Simulation summary

At the ωB97M-V/SMD//B3LYP-D4 level, the aqueous cleavage of the Si-N bond of Si(NH2)2(OH)-NH2 (a cluster model of silicon nitride) by HF with HCl (3 further explicit waters, etchant at 1 mol/L, its parts already together, associative path) (remark: this method missed its lab check; the change with temperature is unreliable; ωB97M-V's Si-N barriers are far below those from measured etch rates) shows a Gibbs energy barrier at 80 °C (largest rise from the reactants or any minimum reached first) of 35.7 kJ/mol and a log10 of the Eyring rate per bond in s⁻¹ (80 °C, 1 mol/L of preassociated etchant) of 7.6.
At the ωB97M-V/SMD//B3LYP-D4 level, HCl attack on a ScCl2(H2O)-OSc(OH)2(H2O) cluster representing Sc2O3 with Sc–O bond rupture in aqueous medium (3 further explicit waters, etchant at 1 mol/L, its parts already together, a path on which the metal first binds the new group) (remark: this method missed its lab check; the change with temperature is unreliable; the metal has fewer neighbors than in many solids, so may react far more easily than its film; the metal may hold too few waters; ωB97M-V's barriers on metals are below measured ones; forms with a further bridge, which can be much lower, were left out) shows a Gibbs energy barrier at 80 °C (largest rise from the reactants or any minimum reached first) of 62.6 kJ/mol and a log10 of the Eyring rate per bond in s⁻¹ (80 °C, 1 mol/L of preassociated etchant) of 3.6.
At the ωB97M-V/SMD//B3LYP-D4 level, aqueous-phase scission of the Si-N linkage of the cluster Si(NH2)(OH)2-NH2 (model for Si3N4) by HO2⁻, keeping the anion's O-O bond unbroken (3 further explicit waters, etchant at 1 mol/L, associative path) (remark: this method missed its lab check; the change with temperature is unreliable; ωB97M-V's Si-N barriers are far below those from measured etch rates) shows a Gibbs energy barrier at 80 °C (largest rise from the reactants or any minimum reached first) of 44.4 kJ/mol and a log10 of the Eyring rate per bond in s⁻¹ (80 °C, 1 mol/L of etchant) of 6.3.
According to ωB97M-V/SMD//B3LYP-D4, the aqueous cleavage of the Si-O bond of Si(CF3)(OH)2-OSiH3 (a cluster model of a low-k film or a silane's monolayer) by water (3 further explicit waters, in pure water, associative path) (remark: this method missed its lab check; the change with temperature is unreliable) has a Gibbs energy barrier at 80 °C (largest rise from the reactants or any minimum reached first) of 53.1 kJ/mol, a log10 of the Eyring rate per bond in s⁻¹ (80 °C, in pure water) of 5.0, a Gibbs energy barrier at 160 °C (largest rise from the reactants or any minimum reached first) of 69.0 kJ/mol and a log10 of the Eyring rate per bond in s⁻¹ (160 °C, in pure water) of 4.6.
At the ωB97M-V/SMD//B3LYP-D4 level, the Zn(OH)(H2O)2-TeH + Br2 reaction in water (Zn–Te bond oxidation, cluster model of ZnTe) (3 further explicit waters, etchant at 1 mol/L, multistep oxidation) (remark: this method missed its lab check; the change with temperature is unreliable; the metal has fewer neighbors than in many solids, so may react far more easily than its film; the metal may hold too few waters; ωB97M-V's barriers on metals are below measured ones) shows a Gibbs energy barrier at 80 °C (largest rise from the reactants or any minimum reached first) of 28.8 kJ/mol and a log10 of the Eyring rate per bond in s⁻¹ (80 °C, 1 mol/L of etchant) of 8.6.
At the ωB97M-V/SMD//B3LYP-D4 level, the wet-etch reaction in which liquid water breaks the Si-Si bond of silicon modeled as a SiF3-SiH2SiH3 cluster (3 further explicit waters, in pure water, associative path) (remark: this method missed its lab check; the change with temperature is unreliable) shows a Gibbs energy barrier at 80 °C (largest rise from the reactants or any minimum reached first) of 94.9 kJ/mol, a log10 of the Eyring rate per bond in s⁻¹ (80 °C, in pure water) of -1.2, a Gibbs energy barrier at 160 °C (largest rise from the reactants or any minimum reached first) of 107.9 kJ/mol and a log10 of the Eyring rate per bond in s⁻¹ (160 °C, in pure water) of -0.1.
According to ωB97M-V/SMD//B3LYP-D4, the aqueous cleavage of the Ti-N bond of Ti(OH)3-NHTi(OH)3 (a cluster model of the oxidised surface of a nitride of Ti) by water (helped by NH3) (3 further explicit waters, etchant at 1 mol/L, hydrolysis) (remark: this method missed its lab check; the change with temperature is unreliable; the metal has fewer neighbors than in many solids, so may react far more easily than its film; the metal may hold too few waters; ωB97M-V's barriers on metals are below measured ones; forms with a further bridge, which can be much lower, were left out) has a Gibbs energy barrier at 80 °C (largest rise from the reactants or any minimum reached first) of 15.3 kJ/mol and a log10 of the Eyring rate per bond in s⁻¹ (80 °C, 1 mol/L of etchant) of 10.6.